{"compound": "Mg2IrCu3 intermetallic", "space_group": "R-3m, rhombohedral", "method": "DFT (r2SCAN)", "shear modulus G [GPa]": 52, "E [GPa]": 138}
{"compound": "alpha-magnesium sesquicarbide", "method": "DFT (r2SCAN)", "shear modulus G [GPa]": 49, "E [GPa]": 127}
{"compound": "Sr2CuO4", "space_group": "I4/mmm", "method": "r2SCAN+rVV10", "shear modulus G [GPa]": 69, "E [GPa]": 176}
{"compound": "Mg2Ti5C3", "space_group": "R-3m", "method": "DFT (r2SCAN)", "shear modulus G [GPa]": 57, "E [GPa]": 147}
{"compound": "DyMnAl", "space_group": "Imma", "method": "DFT (r2SCAN)", "shear modulus G [GPa]": 52, "E [GPa]": 125}
{"compound": "silver zinc indium sulfide AgZn3InS5", "space_group": "P1, triclinic", "method": "DFT (r2SCAN)", "shear modulus G [GPa]": 26, "E [GPa]": 69}
{"compound": "scandium antimonide Sc3Sb2", "space_group": "P4/nmm, tetragonal", "method": "r2SCAN+rVV10", "shear modulus G [GPa]": 43, "E [GPa]": 107}
{"compound": "SrLa4Si3O13", "space_group": "P63, hexagonal", "method": "DFT (r2SCAN)", "shear modulus G [GPa]": 57, "E [GPa]": 147}
{"compound": "barium niobium oxide Ba5Nb4O15", "space_group": "P-3m1, trigonal", "method": "DFT (r2SCAN)", "shear modulus G [GPa]": 63, "E [GPa]": 161}
{"compound": "RhGa15Ge4Sb8Te4", "space_group": "Cm, monoclinic", "method": "r2SCAN+rVV10", "shear modulus G [GPa]": 26, "E [GPa]": 68}
{"compound": "monoclinic thorium dicarbide", "method": "r2SCAN+rVV10", "shear modulus G [GPa]": 55, "E [GPa]": 144}
{"compound": "SrPtSn intermetallic", "space_group": "Pnma, orthorhombic", "method": "DFT (r2SCAN)", "shear modulus G [GPa]": 31, "E [GPa]": 82}
{"compound": "AgMg3Al4(HPO4)4(PO4)4·8H2O", "space_group": "P1, triclinic", "method": "DFT (r2SCAN)", "shear modulus G [GPa]": 26, "E [GPa]": 64}
{"compound": "inverse spinel magnesium orthotitanate", "space_group": "Imma, orthorhombic", "method": "DFT (r2SCAN)", "shear modulus G [GPa]": 79, "E [GPa]": 204}
{"compound": "pyrite-type CdS2", "method": "r2SCAN+rVV10", "shear modulus G [GPa]": 28, "E [GPa]": 73}
{"compound": "CaCrTeO6", "space_group": "P312", "method": "r2SCAN+rVV10", "shear modulus G [GPa]": 56, "E [GPa]": 146}
{"compound": "holmium gallium garnet", "space_group": "Ia-3d, cubic", "method": "DFT (r2SCAN)", "shear modulus G [GPa]": 92, "E [GPa]": 237}
{"compound": "LiGeAsTe", "space_group": "Pca21", "method": "DFT (r2SCAN)", "shear modulus G [GPa]": 13, "E [GPa]": 35}
{"compound": "terbium nickel germanide TbNiGe", "space_group": "Pnma, orthorhombic", "method": "DFT (r2SCAN)", "shear modulus G [GPa]": 61, "E [GPa]": 156}
{"compound": "GeSiTe3", "space_group": "P21/c, monoclinic", "method": "r2SCAN+rVV10", "shear modulus G [GPa]": 8, "E [GPa]": 19}
{"compound": "NiAs-type CuSn", "space_group": "P63/mmc", "method": "r2SCAN+rVV10", "shear modulus G [GPa]": 44, "E [GPa]": 114}
{"compound": "manganese tantalum oxide MnTaO4", "space_group": "I41md, tetragonal", "method": "DFT (r2SCAN)", "shear modulus G [GPa]": 90, "E [GPa]": 235}
{"compound": "thallium bismuth fluoride TlBiF4", "space_group": "P21/m, monoclinic", "method": "r2SCAN+rVV10", "shear modulus G [GPa]": 20, "E [GPa]": 53}
{"compound": "CsNbN2", "space_group": "Fd-3m", "method": "DFT (r2SCAN)", "shear modulus G [GPa]": 34, "E [GPa]": 91}